DFT results

* TiN(111), with a full layer of O in the places of the next N, and H on one O in three, carrying the product of Mo(CO)6 → Mo(CO)5* + CO, reaction Mo(CO)5* + H2 → Mo(CO)5(H2) (which leaves the surface), 0.93 nm² periodic slab, gas held at 10 Pa: transition-state theory on rev-vdW-DF2//r2SCAN+rVV10 (remark: not checked against measurements; the precursor's own reaction is doubtful) Arrhenius Ea of the reaction from the adsorbed state at 250 °C 0.81 eV, log10 of the forward rate constant from the adsorbed state (s⁻¹) at 250 °C 4.4, log10 of the backward rate constant (s⁻¹) at 250 °C 8.0, log10 of the reactive sticking coefficient at 250 °C -8.7
* amorphous SiO2 with 4.1 OH per nm², reaction O-H* + Ta(NMe2)5 → O-Ta(NMe2)4* + HNMe2 (Ta(NMe2)5 = pentakis(dimethylamido)tantalum) at a full inhibitor layer of bis(dimethylamino)dimethylsilane (bound by SiMe2(NMe2)2 + H* → SiC4H12N* + C2H7N; 2.1 per nm²), 1.45 nm² cell, gas at 10 Pa: transition-state theory on optB88-vdW//r2SCAN+rVV10 (remark: not checked against measurements; an unconfirmed saddle; one patch of a glass that a learned potential made; the slab has a lower form; with estimated vibrations) Arrhenius Ea of the reaction from the adsorbed state at 250 °C 1.36 eV, log10 of the forward rate constant from the adsorbed state (s⁻¹) at 250 °C -3.2, log10 of the backward rate constant (s⁻¹) at 250 °C 10.2, log10 of the reactive sticking coefficient at 250 °C -12.9
* amorphous Si3N4 surface with 4.3 NH2 nm⁻² and 4.3 NH nm⁻², reaction NH2* + MeSH → SMe* + NH3 (MeSH = methanethiol), 1.16 nm² periodic slab, gas held at 10 Pa: transition-state theory on r2SCAN+rVV10 (remark: this method missed its lab check on sticking probabilities; its edge-sharing tetrahedra may be unusually reactive; one patch of a glass that a learned potential made; the slab has a lower form) Arrhenius Ea of the reaction from the adsorbed state at 250 °C 1.18 eV, log10 of the prefactor of the reaction from the adsorbed state in s⁻¹ at 250 °C 11.8, log10 of the forward rate constant from the adsorbed state (s⁻¹) at 250 °C 0.4, log10 of the backward rate constant (s⁻¹) at 250 °C 0.4, log10 of the reactive sticking coefficient at 250 °C -10.6
* bare W(110), reaction AcOH → OAc* + H* (by O-H scission; AcOH = acetic acid), 1.13 nm² cell, gas at 10 Pa: transition-state theory on r2SCAN+rVV10 (remark: this method missed its lab check on sticking probabilities; the adsorbed molecule has a nearly broken bond; with estimated vibrations) Arrhenius Ea of the reaction from the adsorbed state at 250 °C 0.88 eV, log10 of the prefactor of the reaction from the adsorbed state in s⁻¹ at 250 °C 15.1, log10 of the forward rate constant from the adsorbed state (s⁻¹) at 250 °C 6.6
* bare Mo(110), reaction C6H5* + H2 → C6H6 + H* at a full inhibitor layer of benzenethiol (bound by PhSH → C6H5* + S* + ½ H2; 2.0 per nm²), 1.54 nm² cell, gas at 10 Pa: transition-state theory on r2SCAN+rVV10 (remark: this method missed its lab check on layers' densities and losses; a lower path may exist; the saddle may be that of another motion) Arrhenius Ea of the reaction from the adsorbed state at 250 °C 0.23 eV, log10 of the prefactor of the reaction from the adsorbed state in s⁻¹ at 250 °C 11.1, log10 of the forward rate constant from the adsorbed state (s⁻¹) at 250 °C 8.9, log10 of the backward rate constant (s⁻¹) at 250 °C -4.2, log10 of the reactive sticking coefficient at 250 °C -6.0
* clean (0001) surface of ruthenium, reaction Ru(EtCp)2 → C14H17Ru* + H* (by C-H scission; Ru(EtCp)2 = bis(ethylcyclopentadienyl)ruthenium) at a full inhibitor layer of hexanethiol (bound by HexSH → C6H13S* + ½ H2; 5.7 per nm²), less one molecule per cell,, 1.57 nm² periodic slab, gas held at 10 Pa: transition-state theory on rev-vdW-DF2//r2SCAN+rVV10 (remark: not checked against measurements; with estimated vibrations) Arrhenius Ea of the reaction from the adsorbed state at 250 °C 1.54 eV, log10 of the forward rate constant from the adsorbed state (s⁻¹) at 250 °C -2.0, log10 of the backward rate constant (s⁻¹) at 250 °C 6.1, log10 of the reactive sticking coefficient at 250 °C -16.5
* non-crystalline Al2O3 with 7.2 surface OH groups per square nanometer, reaction O-H* + MoO2Cl2 → O-MoO2Cl* + HCl at a full inhibitor layer of trichloro(propyl)silane (bound by Si(nPr)Cl3 + H* → SiC3H7Cl2* + HCl; 2.7 per nm²), 1.11 nm² periodic slab, gas held at 10 Pa: transition-state theory on HSE06-D3(BJ)//r2SCAN+rVV10 (remark: not checked against measurements; from a constrained structure, not a true saddle; one patch of a glass that a learned potential made; the slab has a lower form; with estimated vibrations) Arrhenius Ea of the reaction from the adsorbed state at 400 °C 1.12 eV, log10 of the forward rate constant from the adsorbed state (s⁻¹) at 400 °C 3.1, log10 of the reactive sticking coefficient at 400 °C -7.8
* clean (111) surface of copper, reaction SiH2I2 → SiHI2* + H* at a full inhibitor layer of aniline (bound by aniline → C6H6N* + ½ H2; 5.4 per nm²), less one molecule per cell,, 1.48 nm² periodic slab, gas held at 10 Pa: transition-state theory on optB88-vdW//r2SCAN+rVV10 (remark: not checked against measurements; from a constrained structure, not a true saddle; the top may be a constrained point on the way into the layer; with estimated vibrations) Arrhenius Ea of the reaction from the adsorbed state at 400 °C 0.74 eV, log10 of the forward rate constant from the adsorbed state (s⁻¹) at 400 °C 6.6, log10 of the backward rate constant (s⁻¹) at 400 °C 9.1, log10 of the reactive sticking coefficient at 400 °C -7.4
* clean TiSi2(001) with the C54 structure, reaction Ru(acac)2(CO)2 → Ru(acac)(CO)2* + acac* (with further changes of bonds; Ru(acac)2(CO)2 = bis(acetylacetonato)dicarbonylruthenium), 1.57 nm² periodic slab, gas held at 10 Pa: transition-state theory on rev-vdW-DF2//r2SCAN+rVV10 (remark: this method missed its lab check on sticking probabilities; a higher saddle may lie on the way; a lower, reacted state exists; crowded by its periodic images; includes a rearrangement of the surface; its electronic state is in doubt; other bonds change too; the adsorbed molecule has a nearly broken bond; the slab has a lower form) Arrhenius Ea of the reaction from the adsorbed state at 250 °C 1.19 eV, log10 of the forward rate constant from the adsorbed state (s⁻¹) at 250 °C 3.4, log10 of the forward rate per site in s⁻¹ at 250 °C, ignoring the reverse reaction 3.3
* non-crystalline HfO2 with 6.7 surface OH groups per square nanometer, reaction O-H* + Hf(OtBu)4 → O-Hf(OtBu)3* + tBuOH (Hf(OtBu)4 = tetrakis(tert-butoxo)hafnium) at a full inhibitor layer of (dimethylamino)trimethylsilane (bound by SiMe3(NMe2) + H* → SiC3H9* + C2H7N; 2.5 per nm²), 1.19 nm² periodic slab, gas held at 10 Pa: transition-state theory on rev-vdW-DF2//r2SCAN+rVV10 (remark: not checked against measurements; a surface atom is drawn up, over an unknown barrier; crowded by its periodic images; from a constrained structure, not a true saddle; one patch of a glass that a learned potential made; the top may be a constrained point on the way into the layer; with estimated vibrations) Arrhenius Ea of the reaction from the adsorbed state at 250 °C 1.39 eV, log10 of the forward rate constant from the adsorbed state (s⁻¹) at 250 °C -4.7
* (110)-oriented silicon terminated with one hydrogen per topmost surface atom, reaction Si-H* + MoO2Cl2 → Si-MoO2Cl* + HCl, 1.25 nm² periodic slab, gas held at 10 Pa: transition-state theory on rev-vdW-DF2//r2SCAN+rVV10 (remark: this method missed its lab check on sticking probabilities; a higher saddle may lie on the way; a spin crossing wasn't calculated; from a constrained structure, not a true saddle; with estimated vibrations) Arrhenius Ea of the reaction from the adsorbed state at 250 °C 0.94 eV, log10 of the forward rate constant from the adsorbed state (s⁻¹) at 250 °C 2.8, log10 of the reactive sticking coefficient at 250 °C -11.4